DFT results

ordered Ge0.25Si0.75 in R3m, #160 was studied in DFT-PBEsol, where its calculated band-gap energy equals 0.4 eV.
GaP (gallium(III) phosphide) in P4/mmm, #123 was studied in SCAN, where its DOS within ~0.2 eV of E_F equals 0.464 states/eV per atom and its average v_F equals 12.10 10⁵ m/s.
YSc2InN4 in I4/mmm, #139 was studied in DFT-r2SCAN, where its heat of formation equals -1.5 eV/atom.
Within RPBE, Ag2Pb in Fm-3m is found to have an average v_F of 10.46 10⁵ m/s.
Within DFT-HSE06, NaLi3H8N4 in C2, #5 (pressure: 3 GPa) is found to have a calculated smallest valence-to-conduction band gap at the same k-point of 4.776 eV.
Within PET-OMat-S (machine-learned potential), Hg3Sb2 in Pn-3m, #224 is found to have a V/N of 33 Å^3/atom.
Within DFT-PBE, AuHg in P63/mmc, #194 is found to have an elastic stiffness constant C13 of 46.15 GPa, an elastic stiffness constant C33 of 161.4 GPa, an elastic stiffness constant C44 of 16.22 GPa, a direction-averaged Drude plasma frequency of 6.206 eV, an in-plane Drude plasma frequency of 6.492 eV and a Drude ħω_p (c-axis component) of 5.590 eV.
α-quartz germania in P3221, #154 was studied in WC (remark: doubtful), where its directional harmonic mean hole mass ⟨1/m_h*⟩⁻¹ equals 5.221 m0.